Computed values

HISS gives interstitial O in amorphous InGaZnO4 (at a site where it rests at charge 0 as a peroxide ion, with O bonded to Ga at 1.96 Å, Zn at 2.07 Å, In at 2.38 Å, and O bonded to Ga at 2.05 Å, Ga at 2.12 Å, In at 2.38 Å) (remark: a learned potential made the glass; not checked against measurements, and a related check on crystals missed; a single hole may be bound too weakly; one site in one model; includes a lasting rearrangement of the glass) a (0/-) CTL below the CBM of 1.02 eV, a (-/2-) CTL below the CBM of 2.06 eV, an acceptor ionization energy (0/-) of 2.53 eV and a (-/2-) CTL above the VBM of 1.50 eV.

HSE predicts that oxygen vacancy (V_O) in amorphous indium zinc oxide with In:Zn = 1:2 (sample mean) (remark: a learned potential made the glass; not checked against measurements; the RPA puts such levels lower in energy; some of its traps are shallow in r2SCAN, and may ionise in a larger cell) has a thermodynamic (+2/0) level measured downwards from the conduction band minimum, with the site optimized separately for each charge state of -0.40 eV.

DD-PBE0 predicts that H_i defect in amorphous In-Ga-Zn oxide, cation ratio In:Ga:Zn = 2:2:1 (avg. over sites) (remark: a learned potential made the glass; not checked against measurements) has a +1/-1 charge-state transition level measured downward from the CBM (non-hydride configurations excluded at -1) of -0.54 eV.

DD-PBE0 gives interstitial H in amorphous In-Ga-Zn oxide (In:Ga:Zn = 4:2:3) (168-atom sample no. 1) (remark: a learned potential made the glass; not checked against measurements) a charge transition level ε(+1/-1) below the CBM using the lowest-energy site of each charge state (-1 state restricted to the hydride) of -0.74 eV and a thermodynamic (+1/-1) level measured downwards from the conduction band minimum, with the site optimized separately for each charge state of -0.69 eV.

HSE gives F on O's site in amorphous In-Ga-Zn oxide (In:Ga:Zn = 1:3:2) (at an O site originally bonded to Ga at 1.87 Å, In at 2.07 Å, In at 2.07 Å) (remark: a learned potential made the glass; not checked against measurements; one site in one model; the ion has left its site, so it's more like an interstitial near a neutral vacancy) a (+/-) CTL below the CBM of -0.28 eV.

HISS gives a +2 charged peroxide defect (self-trapped holes) in amorphous indium gallium zinc oxide (In:Ga:Zn = 2:1:1) (within a few Å of an O site at the valence band maximum, originally coordinated to one Zn (1.98 Å) and three In (2.15, 2.17, 2.32 Å)) (remark: a learned potential made the glass; not checked against measurements, and a related check on crystals missed; one site in one model) a (2+/0) CTL below the CBM of 1.46 eV and a (2+/0) CTL above the VBM of 1.57 eV.

DD-PBE0 gives an interstitial O2 in amorphous InGaZnO_x (In:Ga:Zn = 5:1:6) (site: beside a void, form at q = 0: triplet O2, metal bonds: none on the first O, In at 2.60 Å on the second O) (remark: a learned potential made the glass; not checked against measurements, and a related check on crystals missed; one site in one model) a (0/2-) CTL below the CBM of 0.76 eV, a (0/-) CTL below the CBM of 0.99 eV and a (-/2-) CTL below the CBM of 0.52 eV.

HSE06 (relaxed in HSE06) gives N on O's site in amorphous In-Ga-Zn oxide (In:Ga:Zn = 2:3:1) (at an O site originally bonded to Ga at 1.83 Å, Ga at 1.87 Å, In at 2.16 Å) (remark: a learned potential made the glass; not checked against measurements, and a related check on crystals missed; the RPA puts such levels lower in energy; one site in one model) a (+/-) CTL below the CBM of 1.16 eV.

HISS gives an O vacancy in amorphous In-Ga-Zn oxide (In:Ga:Zn = 4:1:1) (mean over samples) (remark: a learned potential made the glass; not checked against measurements; some of its traps are shallow in r2SCAN, and may ionise in a larger cell) a thermodynamic (+2/0) level measured downwards from the conduction band minimum, with the site optimized separately for each charge state of -0.25 eV.

r2SCAN+rVV10 predicts that Ag on B's site in free-standing monolayer h-BN (remark: the carrier is lower when delocalised; the conduction band edge is a weakly bound state; such values missed their lab check) has a donor ionization energy (+/0) of 5.88 eV.

HSE06 (relaxed in HSE06) gives interstitial O in amorphous In-Ga-Zn oxide (In:Ga:Zn = 1:1:4) (at a site where it rests at charge 0 as a peroxide ion, with O bonded to Ga at 1.87 Å, Zn at 2.01 Å, and O bonded to In at 2.10 Å, Ga at 2.16 Å) (remark: a learned potential made the glass; not checked against measurements, and a related check on crystals missed; the RPA puts such levels lower in energy; one site in one model; includes a lasting rearrangement of the glass) a (0/2-) CTL below the CBM of 1.62 eV.

DD-PBE0 gives interstitial oxygen in amorphous indium zinc oxide (In:Zn = 1:3) (at a site where it rests at charge 0 as a peroxide ion, with O bonded to Zn at 1.94 Å, In at 2.17 Å, and O bonded to Zn at 1.98 Å, In at 2.24 Å, In at 2.63 Å) (remark: a learned potential made the glass; not checked against measurements, and a related check on crystals missed; one site in one model; includes a lasting rearrangement of the glass) a (0/2-) CTL below the CBM of 0.94 eV and a (0/2-) CTL above the VBM of 1.91 eV.

HISS gives substitutional F on the O site in amorphous Ga-Zn-O (Ga:Zn = 1:5) (O site with d(O–Ga) = 1.87 Å and d(O–Zn) = 2.02, 2.03, 2.12 Å in the defect-free cell) (remark: a learned potential made the glass; not checked against measurements; one site in one model; the ion has left its site, so it's more like an interstitial near a neutral vacancy) a (+/-) CTL below the CBM of -0.11 eV.

DD-PBE0 predicts that substitutional N on the O site in amorphous In-Ga-O (In:Ga = 1:5) (site: O, original bonds: O–Ga 1.84 Å, O–Ga 1.90 Å, O–Ga 1.98 Å) (remark: a learned potential made the glass; not checked against measurements, and a related check on crystals missed; one site in one model; includes a lasting rearrangement of the glass) has a (+/-) CTL below the CBM of 1.49 eV and a (+/-) CTL above the VBM of 2.89 eV.

r²SCAN gives interstitial O in amorphous In-Zn oxide (In:Zn = 2:1) (at a site where it rests at charge 0 as a peroxide ion, with O bonded to In at 2.17 Å, In at 2.18 Å, and O bonded to In at 2.14 Å, In at 2.26 Å) (remark: a learned potential made the glass; not checked against measurements, and a related check on crystals missed; the RPA puts such levels lower in energy; one site in one model) a (0/2-) CTL below the CBM of 0.45 eV.

HISS predicts that H_i defect in amorphous In-Ga-Zn oxide, cation ratio In:Ga:Zn = 3:1:2 (structure 6, 168 atoms per cell) (remark: a learned potential made the glass; not checked against measurements) has a charge transition level ε(+1/-1) below the CBM using the lowest-energy site of each charge state (-1 state restricted to the hydride) of -0.66 eV and a thermodynamic (+1/-1) level measured downwards from the conduction band minimum, with the site optimized separately for each charge state of -0.66 eV.

HSE06 (relaxed in HSE06) gives interstitial hydrogen in amorphous gallium zinc oxide (Ga:Zn = 1:2) (avg. over sites) (remark: a learned potential made the glass; not checked against measurements; the RPA puts such levels lower in energy; some of its traps are shallow in r2SCAN, and may ionise in a larger cell) a (+/-) CTL below the CBM of -0.33 eV and a +1/-1 defect level depth below the conduction band edge (positive = below EC), after any hop to a lower-energy site in each charge state of -0.32 eV.

HSE gives interstitial O in amorphous In-Ga-Zn oxide (In:Ga:Zn = 1:2:1) (at a site where it rests at charge 0 as a peroxide ion, with O bonded to Ga at 1.97 Å, Zn at 2.06 Å, and O bonded to In at 2.15 Å, In at 2.16 Å) (remark: a learned potential made the glass; not checked against measurements, and a related check on crystals missed; a single hole may be bound too weakly; one site in one model) a (0/-) CTL below the CBM of 0.10 eV, a (-/2-) CTL below the CBM of 1.53 eV, an acceptor ionization energy (0/-) of 2.64 eV and a (-/2-) CTL above the VBM of 1.21 eV.

DD-PBE0 gives substitutional F on the O site in amorphous In-Ga-O (In:Ga = 1:1) (O site with d(O–Ga) = 2.02 Å and d(O–In) = 2.09, 2.17, 2.33 Å in the defect-free cell) (remark: a learned potential made the glass; not checked against measurements; one site in one model; the ion has left its site, so it's more like an interstitial near a neutral vacancy) a (+/-) CTL below the CBM of 0.19 eV.

HISS gives O_i defect in amorphous In-Ga-Zn oxide, cation ratio In:Ga:Zn = 3:2:1 (at a site where it rests at charge 0 as a peroxide ion, with O bonded to Ga at 1.94 Å, Ga at 2.00 Å, and O bonded to Zn at 1.97 Å, Zn at 2.35 Å) (remark: a learned potential made the glass; not checked against measurements, and a related check on crystals missed; a single hole may be bound too weakly; one site in one model) a (0/-) CTL below the CBM of 1.15 eV, a (-/2-) CTL below the CBM of 1.36 eV, an acceptor ionization energy (0/-) of 2.30 eV and a (-/2-) CTL above the VBM of 2.09 eV.

HISS gives interstitial hydrogen in amorphous indium gallium oxide (In:Ga = 2:1) (structure 2, 180 atoms per cell) (remark: a learned potential made the glass; not checked against measurements) a charge transition level ε(+1/-1) below the CBM using the lowest-energy site of each charge state (-1 state restricted to the hydride) of -0.70 eV and a thermodynamic (+1/-1) level measured downwards from the conduction band minimum, with the site optimized separately for each charge state of -0.55 eV.

DD-PBE0 gives an O vacancy holding one H in amorphous Ga2O3 (mean over sites) (remark: a learned potential made the glass; not checked against measurements) a (+/-) CTL below the CBM of 0.46 eV and a +1/-1 defect level depth below the conduction band edge (positive = below EC), after any hop to a lower-energy site in each charge state of 0.40 eV.

r²SCAN predicts that interstitial hydrogen in amorphous gallium zinc oxide (Ga:Zn = 1:1) (structure 5, 162 atoms per cell) (remark: a learned potential made the glass; not checked against measurements; the RPA puts such levels lower in energy) has a charge transition level ε(+1/-1) below the CBM using the lowest-energy site of each charge state (-1 state restricted to the hydride) of -0.47 eV and a thermodynamic (+1/-1) level measured downwards from the conduction band minimum, with the site optimized separately for each charge state of -0.36 eV.

DD-PBE0 gives interstitial oxygen in amorphous gallium zinc oxide (Ga:Zn = 5:1) (at a site where it rests at charge 0 as a peroxide ion, with O bonded to Ga at 1.90 Å, and O bonded to Ga at 1.92 Å, Ga at 2.01 Å) (remark: a learned potential made the glass; not checked against measurements, and a related check on crystals missed; one site in one model) a (0/2-) CTL below the CBM of 2.15 eV and a (0/2-) CTL above the VBM of 2.51 eV.